Calculations on BaBiBSe4 (P21/m) with r2SCAN+rVV10 shifted to the HSE06 gap yield a refractive index (589 nm, nearly ⊥ ab plane) of 3.32, a n (λ = 589 nm, E at 6° to a) of 3.54 and a refractive index along the b axis at 589 nm of 3.67.
With r²SCAN, we obtain for LiSbS2 (R-3) a computed direct band gap with SOC of 1.93 eV.
With HSE, we obtain for the lithium promethium thulium telluride Li4Pm3TmTe8 (R-3m) (remark: 4f levels left out) a computed electronic band gap Eg with SOC included of 1.12 eV.
With r2SCAN+U, we obtain for the strontium manganese oxide Sr7Mn4O15 (P21/c) a bulk modulus B0 of 117 GPa.
With r²SCAN, we obtain for KNa3In9 (Cmce) a mean Bader atomic volume of potassium of 23.4 Å3, a mean Bader atomic volume of sodium of 10.8 Å3 and a mean Bader atomic volume of indium of 34.2 Å3.
Calculations on the yttrium neptunium oxide Y6NpO12 (R-3) with r2SCAN+U yield an occupation n_4d per Y atom of 1.2, a band center ε_4d − E_VBM of occupied Y states of -2.11 eV, an occupation n_6d per Np atom of 1.7, a band center ε_6d − E_VBM of occupied Np states of -3.37 eV, an occupation n_5f per Np atom of 3.5 and a band center ε_5f − E_VBM of occupied Np states of -1.42 eV.
With r2SCAN+U, we obtain for the cesium nickel fluoride Cs6Ni5F16 (Cmce) a cell volume per atom of 17.9 Å³ per atom.
Calculations on the cesium tin chloride Cs2Sn3Cl8 (C2/m) with r2SCAN+rVV10 yield an occupation n_5p per Cs atom of 6.0, a band center ε_5p − E_VBM of occupied Cs states of -7.33 eV, an occupation n_5s per Sn atom of 1.9, a band center ε_5s − E_VBM of occupied Sn states of -4.60 eV, an occupation n_5p per Sn atom of 1.4 and an occupation n_3p per Cl atom of 5.5.
Calculations on ScSe (P63/mmc) with r²SCAN yield a C11 of 133 GPa, a C12 of 61.8 GPa, a C13 of 66.7 GPa, a C33 of 149 GPa and a C44 of 75.9 GPa.
With r²SCAN, we obtain for WNi2Pt6 intermetallic (C2/m) a spectral reflectance R(λ) at 450 nm of 67 %, a spectral reflectance R(λ) at 550 nm of 69 %, a spectral reflectance R(λ) at 633 nm of 69 % and a spectral reflectance R(λ) at 650 nm of 69 %.
Calculations on the aluminum vanadium oxide AlV3O9 (C2/c) with GW (G0W0@r2SCAN) yield a computed band gap Eg of 4.57 eV.
With r2SCAN+U, we obtain for the rubidium cerium beryllium chloride RbCeBe2Cl8 (R-3) a ΔE to next VB (same spin) of 0.75 eV and an energy distance to the opposite-spin VBM of 0.76 eV.
With r²SCAN, we obtain for LaYIn intermetallic (I4mm) an ε′(633 nm) of -0.73 and an absorptive part ε2 of the complex permittivity for 633 nm light of 21.
With r2SCAN+U, we obtain for Cu2VO3(AsO4) (Cm) a mean Bader atomic volume of copper of 10.2 Å3, a mean Bader atomic volume of vanadium of 7.3 Å3, a mean Bader atomic volume of arsenic of 7.4 Å3 and a mean Bader atomic volume of oxygen of 14.5 Å3.
With r²SCAN, we obtain for MoPd12Ga3 intermetallic (P4/mmm) an occupation n_4d per Mo atom of 5.0, a band center ε_4d − EF of occupied Mo states of -3.13 eV, an occupation n_4d per Pd atom of 9.3, a band center ε_4d − EF of occupied Pd states of -2.92 eV, an occupation n_4s per Ga atom of 1.2 and a band center ε_4s − EF of occupied Ga states of -6.41 eV.
Calculations on Y2FeB10 (Pbam) with r²SCAN yield a C44 of 80.4 GPa, a C55 of 71.9 GPa and a C66 of 223 GPa.
With r²SCAN, we obtain for Cu3AlTe4 (P-43m) a Cu 3d PDOS at EF (states/eV/Cu atom) of 0.42, an Al 3p PDOS at EF (states/eV/Al atom) of 0.018, a Te 5s PDOS at EF (states/eV/Te atom) of 0.007 and a Te 5p PDOS at EF (states/eV/Te atom) of 0.91.
With r²SCAN, we obtain for CaAl9ZrO15(BO3) (P63/m) a C11 of 406 GPa, a C12 of 153 GPa, a C13 of 107 GPa, a C33 of 421 GPa and a C44 of 120 GPa.
Calculations on the lanthanum tin sulfide La6SnS5 (C2/m) with r2SCAN+rVV10 yield a σ_abs/V for a small spherical nanoparticle in water at λ = 400–700 nm of 23 μm²/μm³ and a σ_abs/V for a small spherical nanoparticle in water at λ = 700–1350 nm of 17 μm²/μm³.
With r²SCAN, we obtain for the manganese aluminum germanide Mn3Al2Ge (Cmmm) a density of electronic states at εF of 0.42 per eV per atom.
Calculations on NaTlGeF6 (P312) with r²SCAN yield an electric field gradient (EFG) Vzz at sodium nuclei of 0.91 ×10²¹ V/m², a quadrupole asymmetry parameter for sodium of 0.00, a magnitude of e²qQ/h at the Na site of 2.30 MHz, a frequency of the uppermost Na NQR line of 1.15 MHz, an electric field gradient (EFG) Vzz at thallium nuclei of -4.30 ×10²¹ V/m² and a quadrupole asymmetry parameter for thallium of 0.00.
Calculations on Ba2NiTeO6 (R-3m) with r2SCAN+U shifted to the HSE06 gap yield an E_onset (direct absorption, α = 1/μm) of 4.47 eV, a computed absorption onset relative to the band gap of 0.16 eV, an E_onset (direct absorption, α = 10/μm) of 4.98 eV, an α at 589 nm (direct transitions only) of 0.00 per μm and a maximum theoretical PV efficiency for a 0.5-micrometer-thick absorber (direct absorption only) of 0.0 %.
With r2SCAN+U, we obtain for Cd2NiTeO6 (P21/c) a net spin moment of 0.00 μB/atom.
With r²SCAN, we obtain for Ba2Ir3ZnSn4 intermetallic (P-4m2) a nearest-neighbour Ir–Sn distance of 2.68 angstrom, a nearest-neighbour Zn–Sn distance of 2.73 angstrom and a nearest-neighbour Ba–Ir distance of 3.54 angstrom.
With r²SCAN, we obtain for LiTa2SbO8 (Cmmm) a magnitude of e²qQ/h at the Ta site of 2027 MHz, a frequency of the uppermost Ta NQR line of 398 MHz, an electric field gradient (EFG) Vzz at antimony nuclei of 12.6 ×10²¹ V/m², a quadrupole asymmetry parameter for antimony of 0.06, a magnitude of e²qQ/h at the Sb site of 165 MHz and a frequency of the uppermost Sb NQR line of 49.5 MHz.
With r²SCAN, we obtain for Pt5InTe (P4/mmm) an unscreened plasma frequency of 4.87 eV, a Fermi velocity vF (rms) of 6.22 ×10⁵ m/s, a λ × ρ0 of 13.8 ×10⁻¹⁶ Ω m², a minimum unscreened plasma frequency of 4.43 eV, a largest principal plasma frequency of 5.64 eV and a ρλ product along the best axis of 10.3 ×10⁻¹⁶ Ω m².
With r²SCAN, we obtain for MgZr2Sn (I4/mmm) a bare conduction-electron plasma energy Ep of 4.00 eV, a lowest unscreened intraband plasma energy over electric-field directions of 2.42 eV, an energy of the lowest-lying plasmon of 15.69 eV, a solar-weighted absorptance of an optically thick sample of 47 %, a fraction of daylight transmitted by a 10-nm-thick film of 26 % and a hyperbolic window width of 0.00 eV.
With r²SCAN, we obtain for the zirconium boride Zr2B3 (Cmcm) a shear elastic modulus of 186 GPa, a modulus of elasticity in tension of 431 GPa, a Poisson's ratio ν of 0.16, a D_calc of 6.17 g cm⁻³, a bulk modulus (K) of 208 GPa and a universal elastic anisotropy (AU) of 0.10.
With r²SCAN, we obtain for NbMo intermetallic (Cmmm) a spectral reflectance R(λ) at 450 nm of 61 %, a spectral reflectance R(λ) at 550 nm of 62 %, a spectral reflectance R(λ) at 633 nm of 63 % and a spectral reflectance R(λ) at 650 nm of 63 %.
Calculations on Au3Al intermetallic (C2/m) with r²SCAN yield a ρλ product along the least favorable axis of 13.9 ×10⁻¹⁶ Ω m².
With r²SCAN, we obtain for TiTaFeRu intermetallic (F-43m) an occupation n_3d per Ti atom of 2.8, a band center ε_3d − EF of occupied Ti states of -2.48 eV, an occupation n_5d per Ta atom of 4.0, a band center ε_5d − EF of occupied Ta states of -3.05 eV, an occupation n_3d per Fe atom of 6.9 and a band center ε_3d − EF of occupied Fe states of -2.08 eV.
With r²SCAN, we obtain for Ti2CrIr2CuAl2 (P-4m2) a net spin moment of 0.00 μB/atom.